Simulation summary

Sc4H11F [Cm, no. 8] | r2SCAN-L | calculated band gap 0.00 eV
HfSnSe4 [P-3m1], +2% biaxial strain in the (0001) plane, other dimensions held | r2SCAN+rVV10 | calculated band gap 0.73 eV
Fe3B [I-42m, no. 121], (001)-plane biaxial strain: -1.5% | HISS | calculated band gap 0.00 eV
Al2YLaO6 [Imm2, no. 44], uniaxial ε_[100] = +1.6%, ε_⊥ = 0 | r2SCAN | calculated band gap 4.59 eV